First-principles data

Compound & Case & Theory & Remark & Relative energy (on-surface nitrogen taken as zero) [eV] \\
\hline
interstitial N in the subsurface region of the Si-terminated C49 TiSi2(021) surface & axes a < c < b, the most weakly bound atom of an adsorbed layer of 9.8 N atoms/nm² (8 per cell), with the others left on the surface, most stable site up to 2.37 Å deep & BEEF-vdW on rescaled rev-vdW-DF2 geometries & the same calculation in rev-vdW-DF2 missed its lab check on pure metals; the real surface would probably be partly covered by its own adatoms; the layer reconstructs the surface, and other reconstructions may be lower; a whole plane shifted sideways, so it may depend on the slab's size; reference state: metastable, as a structure with one of the layer's atoms under the surface lies lower & -0.27 \\
subsurface interstitial N under the Al/Ir-terminated IrAl(110) surface & the most weakly bound atom of an adsorbed layer of 5.9 N atoms/nm² (3 per cell), with the others left on the surface, most stable site up to 2.15 Å deep & BEEF-vdW on rescaled rev-vdW-DF2 geometries & the same calculation in rev-vdW-DF2 missed its lab check on pure metals; the layer reconstructs the surface, and other reconstructions may be lower; reference state: metastable, as a structure with two adatoms bonded lies lower & 1.16 \\
interstitially dissolved N in the subsurface region of NiSi(010) terminated by Ni and Si & lattice axes b < a < c, N coverage 10.4 nm⁻² (6 atoms per cell), most weakly bound adatom in its most stable site between 2.15 and 4.3 Å deep, other adatoms remaining on the surface & rev-vdW-DF2 & this method missed its lab check on pure metals & 1.36 \\
subsurface interstitial N under the Ru(10-10) surface & the most weakly bound atom of an adsorbed layer of 4.3 N atoms/nm² (3 per cell), with the others left on the surface, most stable site up to 2.15 Å deep & r²SCAN+rVV10 on rescaled rev-vdW-DF2 geometries & the same calculation in rev-vdW-DF2 missed its lab check on pure metals & 1.56 \\